Simulation summary

harmonic transition-state theory on r2SCAN+rVV10//rev-vdW-DF2 gives SiH2Br2* → SiHBr2* + H* on the Si-terminated (10-11) surface of hexagonal MoSi2 (remark: the same calculation in rev-vdW-DF2 missed its lab check on barriers; the surface itself rearranges; the saddle is mainly another motion than the bond's breaking; further bonds break past the saddle) a base-10 logarithm of the per-site reverse rate constant in s⁻¹ at 300 °C and unit coverages of 1.2. harmonic transition-state theory on r2SCAN+rVV10//rev-vdW-DF2 predicts that the reaction Mo(NH2)Br3* → Mo(NH)Br3* + H* on Mo/N-terminated β-Mo2N(001) (remark: the same calculation in rev-vdW-DF2 missed its lab check on barriers; the program warned about an electronic state) has a base-10 logarithm of the per-site reverse rate constant in s⁻¹ at 300 °C and unit coverages of 1.6. harmonic transition-state theory on RPBE//rev-vdW-DF2 predicts that the reaction Ti(CH3CH(CH2)CH3)Br3* → TiBr3* + CH3CH(CH2)CH3* on Al-terminated Al3Ti(110) (remark: the program warned about an electronic state) has a base-10 logarithm of the per-site reverse rate constant in s⁻¹ at 300 °C and unit coverages of 6.6. harmonic transition-state theory on optB88-vdW//rev-vdW-DF2 gives the reaction SiH2* → SiH* + H* on Rh(111) (remark: the same calculation in rev-vdW-DF2 missed its lab check on barriers; further bonds break past the saddle) a base-10 logarithm of the per-site reverse rate constant in s⁻¹ at 300 °C and unit coverages of 9.2. harmonic transition-state theory on optB88-vdW//rev-vdW-DF2 gives the elementary step NH2(ads) + O(ads) → NH(ads) + OH(ads) on CsCl-type RuSi(110) with Ru/Si termination (remark: the same calculation in rev-vdW-DF2 missed its lab check on barriers) a base-10 logarithm of the per-site reverse rate constant in s⁻¹ at 300 °C and unit coverages of 5.7. harmonic transition-state theory on optB88-vdW//rev-vdW-DF2 predicts that the reaction CNH2* → NH2* + C* on Si-terminated HfSi(210) (axes b < c < a) (remark: the same calculation in rev-vdW-DF2 missed its lab check on barriers; the surface itself rearranges; a lower minimum than the products' lies just after the saddle) has a base-10 logarithm of the per-site reverse rate constant in s⁻¹ at 300 °C and unit coverages of 3.4. harmonic transition-state theory on r2SCAN+rVV10//rev-vdW-DF2 predicts that SiH2Cl2* → SiHCl2* + H* on Si-terminated C54-TiSi2(111) with 8.8 Br/nm² preadsorbed (lateral cell area: 1.36 nm²) (remark: the same calculation in rev-vdW-DF2 missed its lab check on clean surfaces' barriers; the surface itself rearranges; the layer rearranges into a higher form than its reference, and a lower one may exist; an adsorbed state may be short-lived; the layer has a lower arrangement that the search missed; counts from the reactant's rearranged layer; the top may be too high, as its layer is in a higher form than the reactant's; the search may have missed a lower arrangement of the layer; may include a further rebuilding of the surface; the layer is metastable) has a base-10 logarithm of the per-site reverse rate constant in s⁻¹ at 300 °C and unit coverages of 0.1. harmonic transition-state theory on optB88-vdW//rev-vdW-DF2 predicts that the reaction Ta(NH2)F5* → Ta(NH2)F4* + F* on N-terminated ε-TaN(10-11) (remark: the same calculation in rev-vdW-DF2 missed its lab check on barriers; the path may not begin at the reactant's pose; the saddle is mainly another motion than the bond's breaking) has a base-10 logarithm of the per-site reverse rate constant in s⁻¹ at 300 °C and unit coverages of -2.4. harmonic transition-state theory on rev-vdW-DF2 gives the reaction H2* + I* → HI* + H* on Si-terminated TaSi2(10-12) (remark: this method missed its lab check on barriers) a base-10 logarithm of the per-site reverse rate constant in s⁻¹ at 300 °C and unit coverages of 9.7. harmonic transition-state theory on r2SCAN+rVV10//rev-vdW-DF2 predicts that the surface reaction WO2Cl2* + SiI3* ⟶ WO2Cl* + SiClI3* on the Si-terminated tetragonal WSi2(112) slab (remark: the same calculation in rev-vdW-DF2 missed its lab check on barriers; an adsorbate has partly split; only an estimate, as no saddle converged; further bonds break past the saddle) has a base-10 logarithm of the per-site reverse rate constant in s⁻¹ at 300 °C and unit coverages of 4.4. harmonic transition-state theory on RPBE//rev-vdW-DF2 predicts that the reaction Ti(CH3CH(CH2)CH3)(CH3)Cl2* + H* → Ti(CH3)Cl2* + CH3CH(CH3)CH3* on Al-terminated γ-TiAl(110) (remark: may include the slab's own magnetism; a much lower path may exist) has a base-10 logarithm of the per-site reverse rate constant in s⁻¹ at 300 °C and unit coverages of -2.4. harmonic transition-state theory on optB88-vdW//rev-vdW-DF2 gives the reaction Mo(C2H5)Cl3* + H* → MoCl3* + C2H6* on the Mo(110) surface (remark: the same calculation in rev-vdW-DF2 missed its lab check on barriers; further bonds break past the saddle) a base-10 logarithm of the per-site reverse rate constant in s⁻¹ at 300 °C and unit coverages of 11.1.